amorphous InGaZnO4 of low density (5.24 g/cm³), Zn atom (bonded to 4 O at 1.89 to 2.01 Å), defect-free, quenched sample 8; r2SCAN (remark: such values missed their lab check; a learned potential made the glass); nuclear quadrupole coupling constant C_Q of ⁶⁷Zn: 22.4 MHz; EFG asymmetry parameter η: 0.45
amorphous phase of In-Ga-Zn-O with 2:1:2 cation stoichiometry, Zn atom (bonded to 4 O; 3.80 Å from the defect) at an O vacancy (charge 0; the missing O was bonded to 3 In and 1 Ga; nearest metals Ga at 1.8 Å, In at 2.0 Å, In at 2.4 Å, In at 2.5 Å and Ga at 3.5 Å); r2SCAN (remark: such values missed their lab check; a learned potential made the glass); nuclear quadrupole coupling constant C_Q of ⁶⁷Zn: 24.3 MHz; EFG asymmetry parameter η: 0.10
amorphous In-Zn oxide (In:Zn = 1:2), Zn atom (bonded to 4 O; 2.47 Å from the defect) at an O vacancy holding two H (charge +2; as one H on metal and a hydroxyl; the missing O was bonded to 2 In and 2 Zn; nearest metals Zn at 2.0 Å, In at 2.1 Å, In at 2.6 Å, Zn at 3.0 Å and Zn at 3.0 Å); HSE06 on r2SCAN geometries (remark: such values missed their lab check; a learned potential made the glass); nuclear quadrupole coupling constant C_Q of ⁶⁷Zn: 34.2 MHz
amorphous phase of In-Ga-Zn-O with 2:3:1 cation stoichiometry, Zn atom (bonded to 4 O; 3.48 Å from the defect) at an O vacancy holding one H (charge +1; as H on metal; the missing O was bonded to 1 In and 2 Ga; nearest metals Ga at 2.0 Å, In at 2.0 Å, Ga at 2.4 Å, Ga at 3.5 Å and Zn at 3.5 Å); r2SCAN (remark: such values missed their lab check; a learned potential made the glass); nuclear quadrupole coupling constant C_Q of ⁶⁷Zn: 27.1 MHz; EFG asymmetry parameter η: 0.41
amorphous phase of In-Ga-Zn-O with 1:2:1 cation stoichiometry, Zn atom (neighbours O at 1.90, 1.91 and 2.17 Å; H at 1.70 Å; nearest metal In at 3.11 Å; 1.7 Å from the defect) at an O vacancy holding two H (charge +2; as one H on metal and a hydroxyl; the missing O was bonded to 1 In, 2 Ga and 1 Zn; nearest metals Zn at 1.8 Å, In at 2.0 Å, Ga at 2.4 Å, Ga at 2.8 Å and Ga at 3.2 Å); r2SCAN (remark: such values missed their lab check; a learned potential made the glass; includes a lasting rearrangement of the glass); nuclear quadrupole coupling constant C_Q of ⁶⁷Zn: -26.8 MHz; EFG asymmetry parameter η: 0.73
amorphous phase of In-Ga-Zn-O with 3:1:2 cation stoichiometry, Zn atom (bonded to 4 O; 3.98 Å from the defect) at an O vacancy (charge +2; the missing O was bonded to 1 In, 1 Ga and 2 Zn; nearest metals Zn at 2.0 Å, Zn at 2.3 Å, In at 2.6 Å, Ga at 2.6 Å and In at 3.3 Å); LAK on r2SCAN geometries (remark: such values missed their lab check; a learned potential made the glass); nuclear quadrupole coupling constant C_Q of ⁶⁷Zn: 19.7 MHz
amorphous In-Ga-Zn oxide (In:Ga:Zn = 5:1:6), Zn atom (bonded to 4 O; 3.75 Å from the defect) at interstitial H (charge -1; as a hydroxyl; nearest metals Zn at 2.3 Å, Zn at 2.4 Å, Zn at 2.8 Å, Zn at 2.8 Å and In at 2.8 Å); r2SCAN (remark: such values missed their lab check; a learned potential made the glass; it may ionize in a larger cell; metals trap two of the electrons, and in HSE06 such forms are almost never as stable as charge +1; includes a lasting rearrangement of the glass); nuclear quadrupole coupling constant C_Q of ⁶⁷Zn: 16.1 MHz; EFG asymmetry parameter η: 0.20
amorphous indium zinc oxide with an atomic In:Zn ratio of 1:1, Zn atom (bonded to 4 O at 1.90 to 2.09 Å), defect-free, quenched sample 1; r2SCAN (remark: such values missed their lab check; a learned potential made the glass; the sign means little, as η is near 1); nuclear quadrupole coupling constant C_Q of ⁶⁷Zn: -31.0 MHz; EFG asymmetry parameter η: 0.90